1. gas-phase dissociative ionization e⁻ + IrCp(C2Me2)(CO) → IrCp(CO) + MeC≡CMe⁺ + 2 e⁻, C2Me2: 2-butyne: PBE0-D3(BJ)//ωB97X-D3(BJ) (remark: not checked against measurements; a ground state's spin is unsure) thermochemical threshold energy at 0 K 11.74 eV
2. gas-phase dissociative ionization e⁻ + Co(C2Me2)(CO)(NO) → Co(CO)(NO)⁺ + MeC≡CMe + 2 e⁻, C2Me2: 2-butyne: ωB97M-V//ωB97X-D3(BJ) (remark: not checked against measurements; spin-contaminated) thermochemical threshold energy at 0 K 8.73 eV
3. gas-phase ion-pair formation e⁻ + Si(OMe)2(OEt) → Si(OMe)2⁺ + OEt⁻ + e⁻: B2GP-PLYP-D3(BJ)//ωB97X-D3(BJ) (remark: not checked against measurements) thermochemical threshold energy at 0 K 9.66 eV
4. Te(SiH3)⁻ formation through loss of neutral SiH3 in DEA to gaseous Te(SiH3)2: r2SCAN-D4//ωB97X-D3(BJ) (remark: not checked against measurements) thermochemical threshold energy at 0 K 0.19 eV
5. gas-phase dissociative ionization e⁻ + AlBr3(thf) → AlBr2(thf)⁺ + Br + 2 e⁻, thf: tetrahydrofuran: B2GP-PLYP-D3(BJ)//ωB97X-D3(BJ) (remark: not checked against measurements) thermochemical threshold energy at 0 K 10.13 eV
6. the gas-phase dissociative electron attachment e⁻ + NI2 → NI⁻ (as loosely held pieces) + I: r2SCAN-D4//ωB97X-D3(BJ) (remark: not checked against measurements) thermochemical threshold energy at 0 K -0.08 eV
7. gas-phase dissociative electron attachment e⁻ + ZrH(NHMe)3 → Zr(NHMe)3 + H⁻: ωB97M-V//ωB97X-D3(BJ) (remark: not checked against measurements) thermochemical threshold energy at 0 K 2.46 eV
8. gas-phase ion-pair formation e⁻ + GaMe2(vinyl) → GaMe(vinyl)⁺ + CH3⁻ + e⁻: r2SCAN-D4//ωB97X-D3(BJ) (remark: not checked against measurements) thermochemical threshold energy at 0 K 9.19 eV
9. gas-phase ion-pair formation e⁻ + LaH(OMe)2 → La(OMe)2⁺ + H⁻ + e⁻: PBE0-D3(BJ)//ωB97X-D3(BJ) (remark: not checked against measurements) thermochemical threshold energy at 0 K 6.88 eV
10. gas-phase dissociative ionization e⁻ + Htfac → CH3C(O)CHCCF3 + OH⁺ + 2 e⁻, parent molecule: trifluoroacetylacetone (enol): ωB97M-V//ωB97X-D3(BJ) thermochemical threshold energy at 0 K 18.17 eV
11. gas-phase dissociative ionization e⁻ + HNsBu2 → NsBu2⁺ (rearranged) + H + 2 e⁻, parent molecule: di-sec-butylamine: ωB97M-V//ωB97X-D3(BJ) thermochemical threshold energy at 0 K 8.41 eV
12. the gas-phase dissociative ionization e⁻ + ZnFBr → ZnBr + F⁺ + 2 e⁻: r2SCAN-D4//ωB97X-D3(BJ) (remark: not checked against measurements) thermochemical threshold energy at 0 K 22.61 eV